DFT results

Na3Ca3Sb2Bi (space group P-62m) by PET-OMAD-S+D3(BJ) (machine-learned potential) -> V/N 26.8 Å³/atom
IrPd (space group Fddd) by r²SCAN -> V/N 14.4 Å³/atom